compound & system & functional & remark & result \\
\hline
hydroxylated monoclinic HfO2(-111), with 2.3 terminal OH and 2.3 bridging OH per nm² & C atom (bonded to 3 H and Si; one of 2 alike) of intact adsorbed SiMe2(NMe2)2, coverage 0.76 per nm² & r²SCAN+rVV10 & - & bond length C-H 1.09 Å; bond length C-Si 1.86 Å; height above the adsorbate-free surface's top heavy atom 2.4 Å \\
amorphous SiO2 with 4.1 OH groups/nm² & C atom (bonded to H, 2 C and Mg; one of 6 alike) of intact adsorbed MgCp2, coverage 0.69 per nm² & r²SCAN+rVV10 & one small patch, and a learned potential made the glass; the surface is metastable, as it has a lower form; partly dissociated, with a bond stretched by over 18% & bond length C-H 1.08 Å; bond length C-C 1.42 Å; bond length C-Mg 2.37 Å; height above the adsorbate-free surface's top heavy atom -1.2 Å \\
silicon-I & substitutional C dopant complexed with the H interstitial (C_Si–H_i), charge -1, C3v symmetry & HSE06 at r²SCAN's lattice & - & bond length C-H (at the defect, 64-site cell, one k-point) 1.133 Å \\
Ru(0001) (clean surface) & C atom (bonded to 3 H and N) of intact adsorbed MeNH2, coverage 0.99 per nm² & r²SCAN+rVV10 & - & bond length C-H 1.09 Å; bond length C-N 1.48 Å; height above the adsorbate-free surface's top heavy atom 3.0 Å \\
bare α-Al2O3(0001) & C atom (bonded to 3 H and C; one of 2 alike) of intact adsorbed GaEt3, coverage 0.73 per nm² & r²SCAN+rVV10 & at best metastable, as a reacted form is lower & bond length C-H 1.09 Å; bond length C-C 1.54 Å; height above the adsorbate-free surface's top heavy atom 3.0 Å \\
Mo(110), with half a layer of O in threefold hollows (2×1) & C atom (bonded to 2 H and 2 C; one of 2 alike) of intact adsorbed BuNH2, coverage 0.89 per nm² & r²SCAN+rVV10 & - & bond length C-H 1.10 Å; bond length C-C 1.52 Å; height above the adsorbate-free surface's top heavy atom 3.0 Å \\